Formula & Case & Theory & Remark & Result \\
\hline
EtOH adsorbed on Si(110), with one H on each top Si atom & molecularly adsorbed at 0.80 per nm² & HSE06-D3//r²SCAN+rVV10 & not checked against measurements & adsorption energy (negative if bound) -0.26 eV \\
adsorbed N2 on amorphous SiO2 at an OH coverage of 4.1 groups per nm² & molecularly adsorbed at 0.69 per nm² & rev-vdW-DF2//r²SCAN+rVV10 & the same calculation in r2SCAN+rVV10 missed its lab check; one small patch, and a learned potential made the glass; the surface is metastable, as it has a lower form & adsorption energy (negative if bound) -0.22 eV \\
CO adsorbed on CO-covered Rh(111) (initial coverage 9.9 per nm²) & surface cell area 1.01 nm² & RPBE//rev-vdW-DF2 & the same calculation in rev-vdW-DF2 missed its lab check on clean surfaces & adsorption energy E_ads (negative = bound) -0.71 eV; adsorption energy penalty vs. the clean surface (positive = weaker binding) 0.87 eV \\
WF6 adsorbed on the Ir(111)(2×2)-O surface with O in fcc hollows at 1/4 ML & molecularly adsorbed at 0.98 per nm² & rev-vdW-DF2 & not checked against measurements; partly dissociated, with a bond stretched by over 18%; a bond of the surface opens & adsorption energy (negative if bound) -0.53 eV \\
Ir(acac)3 on a hydroxylated α-Al2O3(0001) slab with 15.3 nm⁻² bridging OH & molecularly adsorbed at 0.73 per nm² & HSE06-D3//r²SCAN+rVV10 & not checked against measurements & adsorption energy (negative if bound) -1.06 eV \\
AlMe2Cl adsorbed on Ru(0001), with a full layer of H in fcc hollows & molecularly adsorbed at 0.99 per nm² & vdW-DF2 & not checked against measurements; counts from the monomer, though the vapour can be largely dimers & adsorption energy (negative if bound) -0.46 eV \\
SiCl3F adsorbed on Mo/Si-terminated tetragonal MoSi2(110) & - & optB88-vdW//rev-vdW-DF2 & the same calculation in rev-vdW-DF2 missed its lab check & adsorption energy E_ads (negative = bound) -1.81 eV; reaction energy of formation from gaseous HF, SiH4, HCl and H2 -5.58 eV \\
MoO2Cl2 adsorbed on the Mo(110) surface & - & optB88-vdW//rev-vdW-DF2 & the same calculation in rev-vdW-DF2 missed its lab check & adsorption energy E_ads (negative = bound) -4.94 eV; E_form using solid Mo and HCl, H2O and H2 gases as references -5.78 eV \\